Calculations on V_O + Cl near the interface of a-Al₂O₃ on a-InGaZnO₄ (5.1 angstroms inside the Al₂O₃ (amorphous) from interface 1) with HSE06 (remark: one site in one model; a nearby site is lower; a lower state of another sort isn't counted; a lower structure may be missing; not checked against measurements) yield a binding energy (positive if bound) relative to a free Cl atom (Fermi level at the VBM of amorphous InGaZnO4) of 0.32 eV, a binding energy (positive if bound) relative to a free Cl atom (Fermi level at mid-gap of amorphous InGaZnO4) of 1.63 eV and a binding energy (positive if bound) relative to a free Cl atom (Fermi level at the CBM of amorphous InGaZnO4) of 2.94 eV. With HISS, we obtain for an O vacancy with added Cl near the interface of amorphous SiO2 on amorphous InGaZnO4 (model 2) (1.3 Å into the amorphous InGaZnO4 from interface 2) (remark: one site in one model; not checked against measurements) a binding energy (positive if bound) relative to a free Cl atom (Fermi level at the CBM of amorphous InGaZnO4) of 3.15 eV. With r²SCAN, we obtain for a regular Si-Si bond with added Cl near the SiO₂/Si(001) interface (model 2) (1.9 Å deep in Si, measured from interface 1) (remark: one site in one model; a lower state of another sort isn't counted; not checked against measurements) a binding energy (positive if bound) relative to a free Cl atom (charge 0 before and after) of 1.46 eV. Calculations on a Si dangling bond with two Si back bonds and one O back bond near the Si(001)/HfO₂ interface after Cl addition (0.6 Å deep in Si, interface 2, bottom Si(001)/HfO₂ interface) with r²SCAN (remark: one site in one model; the site was built around H, so may be tight; a lower structure may be missing; not checked against measurements) yield a binding energy (positive if bound) relative to a free Cl atom (charge 0 before and after) of 4.22 eV, a binding energy (positive if bound) relative to a free Cl atom (Fermi level at the VBM of Si) of 4.21 eV, a binding energy (positive if bound) relative to a free Cl atom (Fermi level at mid-gap of Si) of 4.22 eV and a binding energy (positive if bound) relative to a free Cl atom (Fermi level at the CBM of Si) of 4.21 eV.